monoclinic CrS6Sb2 in C2/m / LDA (remark: doubtful: it includes the strain energy of another functional's geometry) / E_form: -0.43 eV/atom
tetragonal Ir2Rh in I41/amd, (001) face, thickness t = 22.9 Å / r²SCAN / E_vac − EF: 5.35 eV
monoclinic Au2GaTe3 in Cc, (010) face, thickness t = 19.7 Å / PBEsol / DOS within ~0.2 eV of EF: 0.443 states/eV per atom
hexagonal Cu3Sn in P63/mmc / PBEsol / DOS within ~0.4 eV of EF: 0.258 states/eV per atom
orthorhombic Al4Co2CuNi in Pmm2, Ir_Co (site 1 of 2), 1 in every 8 substituted / HSE06 / DOS within ~0.4 eV of EF: 0.202 states/eV per atom
Hf2ZrC2N in P3m1, (11-20) surface, 9.8 Å film / PBEsol / specific surface energy: 3.60 J m⁻²
triclinic Ag3Al4Zn4 in P-1, V_Ag⁰ (next to 2 Ag, 5 Al and 5 Zn), relative to the pure elements, supercell of 33 atoms / PBEsol / formation enthalpy: 0.75 eV
tetragonal Co3FeGa2 in P4/mmm / LDA / DOS within ~0.4 eV of EF: 0.655 states/eV per atom / DOS spin polarization near EF: -22.80 % / largest atomic spin magnetic moment: 2.740 Bohr magnetons
rhombohedral AgCu8 in R-3, (10-11) face, thickness t = 11.3 Å / r²SCAN / specific surface energy: 1.80 J m⁻²
tetragonal Ge2NiYZn in I-4m2 / r2SCAN+rVV10 / volume: 16.6 Å³ per atom
In3AlP3Sb in Pm, As substituting for Sb, 1 in 4 / r²SCAN / computed widest gap in the density of states around EF: 0.503 eV / computed E_LUMO − E_HOMO: 0.503 eV
trigonal AlHf2MgNi4 in P-3m1 / MACE-MPA-0 (machine-learned potential) / volume: 14.9 Å³ per atom
monoclinic ordered Zr0.5Ti0.5Ge0.5Si1.5 in C2 / r²SCAN / separation of the closest pair of atoms: 2.589 Å
SrCuAs in P63/mmc, (11-20) surface, 4.2 Å film / r2SCAN+SOC / computed Eg (direct): 1.114 eV
rhombohedral BaLa2O6Ru in R-3 / r2SCAN+D3(BJ)-ATM / largest atomic spin magnetic moment: 1.353 Bohr magnetons
monoclinic ordered Mg0.25Cd0.5Zn0.25O in P2/m, Cd_Mg⁰, relative to the pure elements, supercell of 32 atoms / PET-MAD-S 1.6 (machine-learned potential) / formation enthalpy: 3.60 eV